gallium orthotantalate (GaTaO4) (Cmmm, no. 65), +3% strain applied along the [010] axis by DFT (PBEsol) -> average volume per atom 11 Å^3/atom
Ti3WRu2 (P4/mmm, no. 123) by DFT (PBEsol) -> electrical resistivity at 300 K 10 μΩ·cm
In2Si2S3O3 (P1) by DFT-LDA -> calculated E_g^dir 1.711 eV
Pb7Si3C4 (R3m, no. 160) by DFT (PBEsol) -> average volume per atom 22 Å^3/atom